First-principles data

[HSE06] AgBiZnF6 (space group P-31c, #163): calculated least direct gap = 4.62 eV, calculated band gap with spin-orbit coupling = 4.10 eV, calculated least direct gap with spin-orbit coupling = 4.12 eV
[HSE06] Cs3LaY2S6 (space group C2/m, #12): calculated least direct gap = 3.40 eV, calculated band gap with spin-orbit coupling = 3.12 eV
[HSE06] C13H16N2O6 (space group P-1, #2): calculated least direct gap = 4.49 eV, calculated band gap with spin-orbit coupling = 4.46 eV
[HSE06] Mn4P6N12S (space group I-43m, #217): calculated least direct gap = 5.05 eV
[HSE06] TlInSnCl6 (space group P312, #149): calculated least direct gap = 3.72 eV, calculated band gap with spin-orbit coupling = 3.28 eV, calculated least direct gap with spin-orbit coupling = 3.57 eV
[HSE06] FeTi(PO4)2 (space group P1, #1): calculated least direct gap = 0.98 eV
[HSE06] HfAs8O18 (space group C2/c, #15): calculated least direct gap = 5.25 eV, calculated band gap with spin-orbit coupling = 5.14 eV, calculated least direct gap with spin-orbit coupling = 5.25 eV
[r2SCAN+U] Ba2CuMgCr2F14 (space group C2/c, #15): calculated least direct gap = 1.59 eV
[HSE06] CaAcReO6 (space group P312, #149): calculated least direct gap = 3.40 eV, calculated band gap with spin-orbit coupling = 3.31 eV, calculated least direct gap with spin-orbit coupling = 3.31 eV
[HSE06] CsRbGeSe3 (space group C2/m, #12): calculated least direct gap = 2.63 eV, calculated band gap with spin-orbit coupling = 2.53 eV
[HSE06] CoV3O8 (space group P1, #1): calculated least direct gap = 2.25 eV
[HSE06] ScPuS3 (space group Pnma, #62): calculated least direct gap = 2.36 eV